compound  space group  case  functional  remark  result
Au2AlPbO4  P-3m1  (1,1) superlattice  DFT-PBE  -  density of states within about 0.4 eV of the Fermi level 0.234 states/eV per atom
MgCuO2  P-6m2  -  DFT-r2SCAN  -  density of states within about 0.4 eV of the Fermi level 0.394 states/eV per atom
SbAlNAs  P3m1  -  MACE-MPA-0 (machine-learned potential)  -  elastic constant C44 16.61 GPa; highest zone-centre vibration of the computed cell 527.4 cm⁻¹
ScSbSeTe2  -  sheet  PBE+D3(BJ)  doubtful  electron affinity 4.84 eV
Zr2SO  P-6m2  -  DFT-HSE06  -  calculated band gap 0.00 eV
bulk Janus 3R-MoSSe  -  -  r2SCAN+rVV10  -  hole mass (harmonic mean over directions) 0.817 m_e; shear modulus (Hill average) 36.11 GPa; Young's modulus (Hill average) 88.59 GPa; elastic constant C11 208.3 GPa; elastic constant C12 53.57 GPa; elastic constant C13 14.02 GPa
CoNiSi2Ge2  R-3m  (4,4) superlattice  DFT-r2SCAN  -  volume 13.7 Å³/atom
MnBi2Te4  -  isolated sheet, bilayer, 0° twist, Te over deeper-lying Te  PBE+D3(BJ)  -  ionization potential 4.49 eV